First-principles data

MoNbAlC (space group P-6m2, #187) by DFT-PBEsol => bulk modulus B_0 195 GPa